When Pr₃SiBr₅ [C2/m] is calculated with r2SCAN+rVV10, the mean atomic volume is 33.3 Å³/atom.
When the (1 1 0) surface of Gd₅IrTe₄ (gadolinium iridium telluride) [I4/m] is calculated with r2SCAN+rVV10, the work function is 3.34 eV.
When SnN2 [Pa-3] is calculated with HSE06 hybrid DFT, the theoretical bandgap is 2.35 eV.
We ran HSE06 hybrid DFT on AuZn16Ge8Si8As31 [P1] and found that its theoretical bandgap is 0.93 eV.